Calculated properties

Hf₂CoPdGe₂ in No. 156 was studied in PBEsol, where its (ρλ)_ab equals 17.85 10⁻¹⁶ Ω m², its isotropic Poisson ratio (VRH) equals 0.321, its vL (polycrystal) equals 4.680 km/s, its polycrystalline transverse sound velocity equals 2.402 km/s and its Debye temperature from elastic constants equals 317.5 K. Pt₂Al in No. 139 was studied in rSCAN, where its (ρλ)_ab equals 9.228 10⁻¹⁶ Ω m² and its (ρλ)_c equals 8.280 10⁻¹⁶ Ω m². fcc Ir in Fm-3m (+1.6% biaxial strain in the (111) plane, other dimensions held) was studied in LDA, where its (ρλ)_ab equals 3.735 10⁻¹⁶ Ω m², its (ρλ)_c equals 3.840 10⁻¹⁶ Ω m², its energy difference ΔE with respect to the unstrained lattice equals 20.60 meV/atom and its average in-plane stress (σxx + σyy)/2 (tensile > 0) equals 13.70 GPa. Ag in No. 225 (under biaxial strain of +1.5% in the (111) plane) was studied in PBEsol, where its (ρλ)_ab equals 8.522 10⁻¹⁶ Ω m², its (ρλ)_c equals 8.328 10⁻¹⁶ Ω m², its energy difference ΔE with respect to the unstrained lattice equals 4.197 meV/atom and its average in-plane stress (σxx + σyy)/2 (tensile > 0) equals 2.736 GPa. Within r2SCAN, BaSr₂Mg in No. 123 is found to have a (ρλ)_ab of 26.04 10⁻¹⁶ Ω m² and a (ρλ)_c of 20.11 10⁻¹⁶ Ω m². Within PBEsol, CTiV in No. 156 (superlattice period 1 + 1) is found to have a (ρλ)_ab of 7.060 10⁻¹⁶ Ω m² and a (ρλ)_c of 8.557 10⁻¹⁶ Ω m². fcc Pd (uniaxially strained by +1.6% along [111]) was studied in optB88-vdW, where its (ρλ)_ab equals 4.155 10⁻¹⁶ Ω m², its (ρλ)_c equals 4.972 10⁻¹⁶ Ω m², its energy difference ΔE with respect to the unstrained lattice equals 1.902 meV/atom and its uniaxial stress (tension positive) equals 2.580 GPa. Within r2SCAN, rocksalt ZrN (under biaxial strain of -1.5% in the (111) plane) is found to have a (ρλ)_ab of 6.907 10⁻¹⁶ Ω m², a (ρλ)_c of 6.783 10⁻¹⁶ Ω m², an energy difference ΔE with respect to the unstrained lattice of 7.324 meV/atom and an average in-plane stress (σxx + σyy)/2 (tensile > 0) of -6.824 GPa. Within PBEsol, Zr₂RuZn₂ in No. 139 is found to have a (ρλ)_ab of 16.14 10⁻¹⁶ Ω m², a (ρλ)_c of 26.52 10⁻¹⁶ Ω m², an isotropic Poisson ratio (VRH) of 0.375, a vL (polycrystal) of 4.623 km/s, a polycrystalline transverse sound velocity of 2.068 km/s and a Debye temperature from elastic constants of 270.3 K. TaInS₂ in No. 187 (uniaxially strained by +2.4% along [0001]) was studied in r2SCAN, where its (ρλ)_ab equals 17.05 10⁻¹⁶ Ω m², its (ρλ)_c equals 34.06 10⁻¹⁶ Ω m² and its uniaxial stress (tension positive) equals 2.665 GPa. Within PBEsol, Sr₂Y in No. 166 (lattice fixed to that of Sr₂Ca) is found to have a (ρλ)_ab of 26.03 10⁻¹⁶ Ω m² and a (ρλ)_c of 20.79 10⁻¹⁶ Ω m². Within r2SCAN, TaTi₃ in No. 139 (lattice fixed to that of TaAl₃) is found to have a (ρλ)_ab of 7.345 10⁻¹⁶ Ω m² and a (ρλ)_c of 4.942 10⁻¹⁶ Ω m². SrSi2 in R-3m was studied in PBEsol, where its (ρλ)_ab equals 31.95 10⁻¹⁶ Ω m², its (ρλ)_c equals 59.57 10⁻¹⁶ Ω m², its energy per atom referenced to the I41/amd structure equals 35.62 meV/atom, its isotropic Poisson ratio (VRH) equals 0.241, its vL (polycrystal) equals 5.749 km/s and its polycrystalline transverse sound velocity equals 3.357 km/s. Within PBEsol, Ba₂AlAu in No. 156 (lattice fixed to that of Ba₂MgAu) is found to have a (ρλ)_ab of 19.89 10⁻¹⁶ Ω m² and a (ρλ)_c of 33.77 10⁻¹⁶ Ω m². Within PBEsol, VP in P-6m2 is found to have a (ρλ)_ab of 38.25 10⁻¹⁶ Ω m², a (ρλ)_c of 19.22 10⁻¹⁶ Ω m² and a total energy with respect to the NiAs structure type of 13.59 meV/atom. Within PBEsol, ZrTaV₂Ge₂ in No. 99 is found to have a (ρλ)_ab of 13.89 10⁻¹⁶ Ω m², a (ρλ)_c of 23.29 10⁻¹⁶ Ω m² and an isotropic Poisson ratio (VRH) of 0.339. Within PBEsol, K in No. 229 (under biaxial strain of +1% in the (001) plane) is found to have a (ρλ)_ab of 21.84 10⁻¹⁶ Ω m², a (ρλ)_c of 21.88 10⁻¹⁶ Ω m², an energy difference ΔE with respect to the unstrained lattice of 0.178 meV/atom and an average in-plane stress (σxx + σyy)/2 (tensile > 0) of 0.033 GPa. Within PBEsol, BaPtSb in P-6m2 is found to have a (ρλ)_ab of 12.79 10⁻¹⁶ Ω m² and a (ρλ)_c of 52.11 10⁻¹⁶ Ω m². HfCu₂Zn in No. 123 was studied in PBEsol, where its (ρλ)_ab equals 8.714 10⁻¹⁶ Ω m², its (ρλ)_c equals 5.529 10⁻¹⁶ Ω m², its isotropic Poisson ratio (VRH) equals 0.356, its vL (polycrystal) equals 4.244 km/s, its polycrystalline transverse sound velocity equals 2.004 km/s and its Debye temperature from elastic constants equals 273.9 K. VTa₂ in No. 164 (lattice fixed to that of VMo₂) was studied in PBEsol, where its (ρλ)_ab equals 4.752 10⁻¹⁶ Ω m² and its (ρλ)_c equals 4.261 10⁻¹⁶ Ω m². Within r2SCAN, LuAgZn2 in R-3m (on the lattice of LaAgZn2) is found to have a (ρλ)_ab of 8.945 10⁻¹⁶ Ω m² and a (ρλ)_c of 13.15 10⁻¹⁶ Ω m². Within r2SCAN, PdInSb in P3m1 is found to have a (ρλ)_ab of 8.087 10⁻¹⁶ Ω m² and a (ρλ)_c of 15.53 10⁻¹⁶ Ω m². CaRh₃SiGe in No. 187 was studied in PBEsol, where its (ρλ)_ab equals 32.09 10⁻¹⁶ Ω m², its (ρλ)_c equals 6.463 10⁻¹⁶ Ω m², its isotropic Poisson ratio (VRH) equals 0.271, its vL (polycrystal) equals 6.028 km/s, its polycrystalline transverse sound velocity equals 3.379 km/s and its Debye temperature from elastic constants equals 441.2 K. HfTaNb in No. 107 was studied in r2SCAN, where its (ρλ)_ab equals 5.918 10⁻¹⁶ Ω m² and its (ρλ)_c equals 10.38 10⁻¹⁶ Ω m². Cd₂Cu in No. 139 was studied in PBEsol, where its (ρλ)_ab equals 9.871 10⁻¹⁶ Ω m² and its (ρλ)_c equals 9.326 10⁻¹⁶ Ω m². Within r2SCAN, NiLi3 in P4/mmm is found to have a (ρλ)_ab of 7.535 10⁻¹⁶ Ω m² and a (ρλ)_c of 18.38 10⁻¹⁶ Ω m². Within r2SCAN, WRuNi₂ in No. 139 is found to have a (ρλ)_ab of 9.783 10⁻¹⁶ Ω m² and a (ρλ)_c of 8.750 10⁻¹⁶ Ω m². RhAl₂In in No. 119 was studied in r2SCAN, where its (ρλ)_ab equals 11.68 10⁻¹⁶ Ω m² and its (ρλ)_c equals 16.40 10⁻¹⁶ Ω m². Zr₂PdAl₃ in No. 166 was studied in PBEsol (remark: doubtful), where its (ρλ)_ab equals 19.57 10⁻¹⁶ Ω m². Within PBEsol, B1 HfN (under biaxial strain of +2% in the (111) plane) is found to have a (ρλ)_ab of 6.792 10⁻¹⁶ Ω m², a (ρλ)_c of 6.908 10⁻¹⁶ Ω m², an energy difference ΔE with respect to the unstrained lattice of 13.38 meV/atom and an average in-plane stress (σxx + σyy)/2 (tensile > 0) of 9.162 GPa. Within PBEsol, NiAs-type TiAs in P63/mmc is found to have a (ρλ)_ab of 17.46 10⁻¹⁶ Ω m² and a (ρλ)_c of 9.082 10⁻¹⁶ Ω m². Within PBEsol, YTe in No. 129 (lattice fixed to that of ScTe) is found to have a (ρλ)_ab of 13.81 10⁻¹⁶ Ω m² and a (ρλ)_c of 31.16 10⁻¹⁶ Ω m².